[PBEsol+DMFT] MgTiAu2Si2 (P-6m2): maximum long-time d-shell magnetic moment in the paramagnetic phase = 0.234 μB, max. instantaneous d moment = 1.643 μB, m*/m_band = 1.205
[PET-OMat-S (machine-learned potential)] Y3LuZr2P6 (Amm2): polycrystalline shear wave velocity = 3.436 km s⁻¹, Debye characteristic temperature from elastic data = 411.6 K
[DFT (r2SCAN)] YAgSe2 (C2): formation energy per atom = -1.4 eV atom⁻¹
[GW (G₀W₀@r²SCAN)] cadmium monosulfide (R3m, rhombohedral): theoretical direct band gap = 2.070 eV; vs experiment: CdS (P63mc): band gap 2.4 eV (bulk)
[v2-sregTM] Mg5CdZn4Sn2 (I4/mmm), +2.4% biaxial strain in the (001) plane: mean density of states in a window of roughly ±0.4 eV centred on EF = 0.357 states/eV per atom
[DFT (r2SCAN)] V5Ge (Cmmm, orthorhombic), 15 GPa: maximum first-shell Ge–neighbour separation r_max = 3.064 Å, relative volume variation = -6.528 %
[MACE-MPA-0 (machine-learned potential)] Sr2Au2ZnSi5 (Amm2, orthorhombic), [100] axis strained uniaxially by +1%: lowest Γ-point phonon frequency excluding acoustic modes (imaginary reported as negative) = 61.02 cm⁻¹
[PET-OMat-S (machine-learned potential)] In3BN4 (P-43m), at 9 GPa: mean atomic volume = 12 Å³/atom
[DFT (LDA)] C3A (I4/mmm, tetragonal): electron effective mass = 0.56 mₑ
[DFT-PBEsol] Sr5Ga (P4/mmm): mean atomic volume = 43 Å³/atom
[DFT (r2SCAN)] Ti6SiAs (Pm-3, cubic) (remark: doubtful): electron-phonon interaction constant lambda = 1.603, mean free path of electrons at 300 K = 0.841 nm
[DFT (r2SCAN)] Mo2TiS3Se3 (R3, rhombohedral) (remark: doubtful: it includes the strain energy of another functional's geometry): formation energy per atom = -0.8 eV atom⁻¹